formula, system, theory, remark, result
reduced-density amorphous InGaZnO₄ (ρ = 5.53 g cm⁻³), "O atom (bonded to 1 Ga and 2 Zn; 2.55 Å from the defect) at interstitial H (charge -1; as H on metal; nearest metals Zn at 1.6 Å, Zn at 2.0 Å, Zn at 2.6 Å, Ga at 3.1 Å and Ga at 3.2 Å)", r2SCAN, "not checked against measurements; a learned potential made the glass; usually not the lowest form at this charge; without the cell's charged background, about 0.2 eV higher per unit of positive charge; with the core hole its sign may differ", "ΔEB(O 1s, initial state) with respect to the pristine-film O average -0.97 eV; initial-state contribution to the O 1s binding energy shift, referenced to the same atom with no defect present -0.16 eV"
amorphous Si₃N₄ surface with 4.3 NH₂ nm⁻² and 4.3 NH nm⁻², "reaction [C5H9O2]* + MoCl5 → Cl* + [C5H9O2]MoCl4 at a full inhibitor layer of pivalic acid (bound by tBuCOOH + NH2* → C5H9O2* + NH3; 3.4 per nm²), supercell area of 1.16 nm²", HSE06-D3(BJ)//r2SCAN+rVV10, "not checked against measurements; from a constrained structure, not a true saddle; its edge-sharing tetrahedra may be unusually reactive; one patch of a glass that a learned potential made; the slab has a lower form", ΔETS (vs. separated reactants) 5.10 eV